NiPtTe2 [R3m]
functional: r2SCAN+rVV10
ρ: 9.89 g/cm³
ΔE vs. competing phases: 79 meV per atom
cohesive energy (E_coh): 4.25 eV/atom
electronic DOS g(E_F): 0.48 per eV per atom

CuGa7Al7BiAs16 [C2, No. 5]
functional: hybrid DFT (HSE06)
ρ: 4.78 g/cm³

AgMg8Ni15O24 [Cm, No. 8]
functional: r2SCAN+U
ρ: 5.81 g/cm³
ΔE vs. competing phases: 30 meV per atom

Rh2GeAs [Pmn2_1, No. 31]
functional: DFT (r2SCAN)
ρ: 9.57 g/cm³
ΔE vs. competing phases: -20 meV per atom
cohesive energy (E_coh): 5.00 eV/atom
electronic DOS g(E_F): 0.16 per eV per atom

Mo2Pt [P2_1/m, No. 11]
functional: DFT (r2SCAN)
ρ: 13.89 g/cm³
ΔE vs. competing phases: 85 meV per atom
cohesive energy (E_coh): 5.79 eV/atom
electronic DOS g(E_F): 0.60 per eV per atom

Cu2HgGeTe4 [P2_1/m, No. 11]
functional: r2SCAN+rVV10
ρ: 6.75 g/cm³
ΔE vs. competing phases: 57 meV per atom
cohesive energy (E_coh): 2.95 eV/atom
electronic DOS g(E_F): 0.07 per eV per atom
observed: Cu2HgGeTe4 (tetragonal, I-42m): density = 6.743 g/cm³ (calculated from X-ray cell)

ZrZnTl [P6_3/mmc, No. 194]
functional: DFT (r2SCAN)
ρ: 10.05 g/cm³
cohesive energy (E_coh): 3.20 eV/atom
electronic DOS g(E_F): 0.322 per eV per atom

Pb9Nb5Se19 [Amm2, No. 38], no spin
functional: r2SCAN+rVV10
ρ: 7.62 g/cm³
cohesive energy (E_coh): 4.21 eV/atom
electronic DOS g(E_F): 0.478 per eV per atom